Calculated properties

1. YFeAl4 [Pmma, orthorhombic], Ti atom occupying an Y lattice site, 1 in 4: HSE (remark: doubtful: it includes the strain energy of another functional's geometry) energy of substitution 1.49 eV
2. Hf2Zr2SSe7 [P3m1, trigonal], Te atom occupying a Se lattice site (site 2 of 7), 1 in 28: rVV10 energy of substitution 0.75 eV
3. V3B2 [P4/mbm, tetragonal], Ge atom occupying a vanadium lattice site (12-fold site), 1 in 18: r²SCAN energy of substitution 1.32 eV
4. In3Ga3N5As [Cm, monoclinic], S atom occupying a N lattice site (site 4 of 5), 1 in 15: DFT-LDA (remark: doubtful: it includes the strain energy of another functional's geometry) energy of substitution -0.74 eV
5. barium aluminum tantalate [R-3m, rhombohedral], Zn atom occupying an Al lattice site (site 1 of 2), 1 in 4: HSE (remark: doubtful: it includes the strain energy of another functional's geometry) energy of substitution 6.41 eV
6. AgSe2NbO7 [Cmcm, orthorhombic], Al atom occupying a Se lattice site, 1 in 8: r2SCAN+rVV10 (remark: doubtful: it includes the strain energy of another functional's geometry) energy of substitution -4.02 eV
7. beta-lead monoxide [Pbcm, orthorhombic], Hf atom occupying a Pb lattice site, 1 in 16: HSE (remark: doubtful: it includes the strain energy of another functional's geometry) energy of substitution -2.85 eV
8. C11b Cr2Al [I4/mmm, tetragonal], Rh atom occupying a Cr lattice site, 1 in 18: AM05 (remark: doubtful: it includes the strain energy of another functional's geometry) energy of substitution -0.93 eV
9. MgV2O4 [R3m, rhombohedral], Au atom occupying a Mg lattice site (4-fold site), 1 in 4: r2SCAN+rVV10 energy of substitution 6.46 eV
10. FeRh2Se4 [P-1], Cu substituting for Fe, 1 in 4: r²SCAN (remark: doubtful) energy of substitution 0.27 eV
11. ZrPd2O6 [P-31m, trigonal], Ir atom occupying a Pd lattice site, 1 in 6: r2SCAN+D3(BJ)-ATM energy of substitution -0.74 eV
12. Nb3Te4 [P6_3/m, hexagonal], Cu atom occupying a Nb lattice site, 1 in 12: rev-vdW-DF2 (remark: doubtful: it includes the strain energy of another functional's geometry) energy of substitution 1.22 eV